Formula & Symmetry & System & Functional & Remark & Result & experiment \\
\hline
Cd3HgTe4 & P-4m2 & - & r2SCAN+SOC & The undoped crystal's own electrons and holes change the coefficient by 10 μV/K or more up to 10¹⁸ per cm³ at 600 K and up to 10¹⁹ at 900 K, and the second set's often at heavier doping and lower temperature too. Those values, of which some even have their sign reversed, hang on the gap, and on giving electrons and holes the same relaxation time. r2SCAN usually makes a gap too narrow. HSE06 gives these bands a gap of 0.84 eV & intrinsic σ/τ at room temperature 8.6e-05 ×10¹⁸ per Ω m s; intrinsic σ/τ at 600 K 0.026 ×10¹⁸ per Ω m s; intrinsic σ/τ at 900 K 0.22 ×10¹⁸ per Ω m s & - \\
Y2InCl7 & Pnma & - & r2SCAN+rVV10 & has imaginary modes & min. phonon freq. (imag. as negative) -18 cm⁻¹; phonon cut-off frequency ν_max 301 cm⁻¹ & - \\
Al2SnO4 & Ama2 & - & DFT (r2SCAN) & - & distance between the nearest aluminum and oxygen atoms 1.73 Å; distance between the nearest tin and oxygen atoms 2.12 Å & - \\
C40 TaSi2 & P6422 & - & DFT (r2SCAN) & - & intrinsic resistivity at 300 K 29 μΩ cm & resistivity 46 μΩ cm \\
Ta4N5 & I4/m & at 600 K & DFT (r2SCAN) & metallic, and in good metals electrons carry most of the heat; by r2SCAN, their part is 9.4 W/(m K) at 300 K; the lattice part leaves out scattering by electrons, so may be too high & phononic part of the thermal conductivity for heat flow along the crystallographic a axis 6.4 W/m·K; b-direction phonon thermal conductivity k_ph 6.4 W/m·K; lattice part of the thermal conductivity along c 9.5 W/m·K & - \\
P2TeO6F2 & P-3 & positive charge carriers (holes) & r2SCAN+SOC & - & maximum PF/τ at room temperature 7.2 ×10¹⁰ W/(m K² s); maximum PF/τ at 600 K 15 ×10¹⁰ W/(m K² s); maximum PF/τ at 900 K 18 ×10¹⁰ W/(m K² s) & - \\
Cd3MgTe4 & P-43m & conduction-band electrons & r2SCAN+SOC & - & Seebeck coefficient S at T = 900 K and doping concentration 1e+18 cm⁻³ -380 uV/K; Seebeck coefficient S at T = 900 K and doping concentration 1e+19 cm⁻³ -195 uV/K; Seebeck coefficient S at T = 900 K and doping concentration 1e+20 cm⁻³ -76 uV/K & - \\
aluminium monoxycarbide & I-42d & - & DFT (r2SCAN) & - & effective e_33 along the optimum direction 0.22 C/m²; maximum d_33 over all directions 0.8 pC/N; largest shear component of the piezoelectric strain tensor 1.5 pC/N; magnitude of d_h 0.0 pC/N; longitudinal piezoelectric g constant maximised over direction 8.3 mV m/N; largest electromechanical coupling k_t² 0.1 % & - \\
Sn2FeMgO6 & P1 & absolute temperature 600 K & r2SCAN+U & - & ω at 50% κ_ph accumulation (100 nm grains) 80 cm⁻¹; ω at 90% κ_ph accumulation (100 nm grains) 230 cm⁻¹ & - \\
Sr2As6O11 & P1 & electrons & r2SCAN+SOC & - & Seebeck coefficient S at room temperature and doping concentration 1e+18 cm⁻³ -643 uV/K; Seebeck coefficient S at room temperature and doping concentration 1e+19 cm⁻³ -445 uV/K; Seebeck coefficient S at room temperature and doping concentration 1e+20 cm⁻³ -250 uV/K; Seebeck coefficient S at room temperature and doping concentration 1e+21 cm⁻³ -75 uV/K & - \\
Ti4Ag2O9 & C2/m & positive charge carriers (holes) & HSE06+SOC & - & Seebeck coefficient S at T = 600 K and doping concentration 1e+18 cm⁻³ 739 uV/K; Seebeck coefficient S at T = 600 K and doping concentration 1e+19 cm⁻³ 541 uV/K; Seebeck coefficient S at T = 600 K and doping concentration 1e+20 cm⁻³ 342 uV/K; Seebeck coefficient S at T = 600 K and doping concentration 1e+21 cm⁻³ 136 uV/K & - \\
GaSrAsO & P6_3mc & absolute temperature 300 K & DFT (r2SCAN) & - & median mean free path of heat carriers 31 nm; median group velocity of heat-carrying phonons 2.2 km/s; median phonon scattering time for heat-carrying modes 13 ps & - \\